DFT (r2SCAN) predicts that ordered In₀.₂₅Ga₀.₇₅As (Amm2, No. 38) (+1.5% isotropic strain within the (001) plane) has a longest distance from As to its first shell of neighbours of 2.610 Å and a strain normal to the (001) plane of -1.381 %.

hybrid DFT (HSE06) gives A-type La₂O₃ (-4.5% biaxial strain in (11-20), no Poisson relaxation) a calculated smallest direct gap of 5.412 eV. In experiments on La2O3 (C-form, Ia-3), the optical gap is 5.6 eV (film, onset of strong absorption, UV absorption edge).

DFT (PBEsol) gives natisite-type TiLi₂SiO₅ (+1.5% isotropic strain within the (001) plane) (remark: without LO-TO splitting) a highest zone-center phonon of 965 cm⁻¹.

DFT (PBEsol) predicts that 2H-InCuO₂ (P6₃/mmc, No. 194) has a lattice constant a of 3.310 Å, a lattice constant c of 11.54 Å, a density of 6.380 g/cm³, a mean distance to the nearest neighbour of 1.915 Å, a shortest distance from O to its first shell of neighbours of 1.824 Å and a longest distance from O to its first shell of neighbours of 1.824 Å.

DFT (r2SCAN) gives ordered Sn₀.₂₅Si₀.₇₅C (Amm2, No. 38) an electron effective mass of 0.29 electron masses.

DFT (PBEsol) predicts that Hf₂ZnMgO₆ (R3, No. 146) (-0.8% isotropic strain within the (0001) plane) (remark: doubtful) has a hole mass (harmonic mean over directions) of 2.115 m_e.

PET-OMat-S (machine-learned potential) gives CoNiAl2 (P4/mmm) a formation energy of -0.6 eV per atom.

DFT (PBEsol) gives ZrZnLi₂H₈ (P-1, No. 2) (under 5 GPa) a volume of 8 Å³ per atom.

SevenNet-0 (machine-learned potential) gives NbTa₂N₃ (P3, No. 143) a lowest optical phonon at the zone centre (negative if imaginary) of 90.52 cm⁻¹.

r2SCAN+D3(BJ) gives AgNO2 (Imm2) (+2.4% uniaxial strain along [100], other dimensions held) (remark: without LO-TO splitting) a highest zone-center phonon of 1320 cm⁻¹.

vdW-DF-cx predicts that ordered RuGe₀.₇₅Sn₀.₂₅ (R3, No. 146) (+2.4% isotropic strain within the (0001) plane) has a volume of 16 Å³ per atom.

PBE+U predicts that MnLi₄O₄ (Cmcm, No. 63) has a volume of 10 Å³ per atom.